Formula; Symmetry; System; Functional; Remark; Isotropic hyperfine coupling A_iso of the ⁷³Ge nucleus [MHz]; Uniaxial part (A∥ − A_iso)/2 of the Ge-73 hyperfine tensor [MHz]
diamond-cubic Ge; Fd-3m, #227; N-Ga pair (N_{Ge}–Ga_{Ge}), at the measured lattice, charge -1, spin 1/2, about C3v symmetry, nucleus: Ge with 4 Ge at 2.45 to 2.48 Å, 4.21 Å from the atom with the most spin, mean of 6 alike; DD-PBE0 on HSE06 geometries; "the cell is far too small for this state; sensitive to the k-mesh; rough, as it's sensitive to the k-mesh; the isotropic part lacks core polarization"; -19.0; -0.52
α-quartz GeO2; P3121; vacancy of Ge next to a vacancy of O, charge +1, spin 1/2, about C1 symmetry, nucleus: Ge with 4 O at 1.74 to 1.77 Å, 1.77 Å from the atom with the most spin; r2SCAN on HSE06 geometries; the isotropic part lacks core polarization; 27.5; -0.61
zinc-blende SiGe; -; Mn interstitial (Mn_{i}), an ordered alloy, charge +1, spin 2, about C3v symmetry, nucleus: Ge with 4 Si at 2.40 to 2.46 Å and 1 Mn at 2.81 Å, 2.81 Å from the atom with the most spin, mean of 3 alike; DD-PBE0 on HSE06 geometries; the isotropic part lacks core polarization; -2.37; -0.74